RhTaO4 (I41md) by r²SCAN -> rigidity modulus 94 GPa, modulus of elasticity 250 GPa
MoO4Rb2 (#12) by r²SCAN -> rigidity modulus 10 GPa, modulus of elasticity 28 GPa
Be3CaO7Te (#186) by r²SCAN -> high-frequency dielectric constant ε∞ (r2SCAN) 3.53
ZnIn3SnP5 (C222), temperature: 300 by Boltzmann equation in PET-MAD, on a structure that the potential relaxed and DFT didn't -> mean LTC at 300 K (phonon Boltzmann equation, machine-learned force field) 33.30 W/(m·K), lattice contribution to the thermal conductivity at 300 K, maximum over all directions (Boltzmann transport, machine-learnt potential) 36.13 W/(m·K), lowest directional lattice thermal conductivity at 300 K from the Boltzmann transport equation with a machine-learning interatomic potential 28.62 W/(m·K), highest-to-lowest directional ratio of lattice thermal conductivity κl at 300 K obtained by solving the BTE with a machine learning potential (MLP) 1.26, isotropic average of κl at 300 K in the absence of isotopic disorder (MLFF-based Boltzmann transport calculation) 35.68 W/(m·K), average fractional linewidth Γ/ω at T = 300 K from the phonon BTE with an ML potential 0.35 %
Si4TaW (#129) by r2SCAN, with independent particles -> film k at 365 nm 2.32, film n at 365 nm 3.99
N5Ta4 (#87) by r²SCAN -> calculated density 13.12 g/cc, formation energy ΔEcp relative to the most competing phases 52 meV/atom, atomization energy per atom 7.47 eV per atom, density of states at the Fermi energy 0.16 per eV per atom
Bi2CaNa4(112) surface (#122) by r2SCAN+rVV10 (remark: perhaps lowered by a distortion) -> surface energy 0.29 J/m^2
Al4Li5 (#164) by r2SCAN, harmonic -> lowest Γ-point optical phonon frequency (r2SCAN, negative if imaginary) 119 1/cm, ω_max(Γ) (r2SCAN, no LO-TO splitting) 393 1/cm, lowest cell-doubling phonon frequency (r2SCAN, negative if imaginary) 74 1/cm, largest imaginary phonon frequency (r2SCAN, given as negative, 0 if none) 0 1/cm, maximum phonon wavenumber at the r2SCAN level 401 1/cm, ⟨ωph⟩ (r2SCAN) 271 1/cm
Ge7N10Sr(100) surface (#7) by r²SCAN -> surface energy 1.25 J/m^2
AgAlGeSe4 (#82), temperature: 600, bands: hse06, carriers: holes, doping: 19 by AMSET without the carriers' screening of phonons (r2SCAN's bands fitted to HSE06's, with spin-orbit coupling) -> μh (AMSET, 600 K) 4 cm² V⁻¹ s⁻¹, AMSET-calculated p-type mobility at 600 K along the axis with the second-highest mobility 4 cm² V⁻¹ s⁻¹, relative contribution of polar optical phonons to hole scattering in the pure crystal at 600 K 90 %, 1/τ_POP (holes, pure crystal, 600 K) 237.2 per ps, hole mobility at p = 10¹⁹ cm⁻³ and 600 K (AMSET) 3 cm² V⁻¹ s⁻¹, AMSET-predicted p-type electrical conductivity at a carrier density of 10¹⁹ cm⁻³ and T = 600 K 5 S/cm
H12La4Rh (#229) by r²SCAN -> atomic volume 11.8 Å³ per atom
N11Si6Sm3 (#100) by r²SCAN -> formation energy from the elements -1.53 eV per atom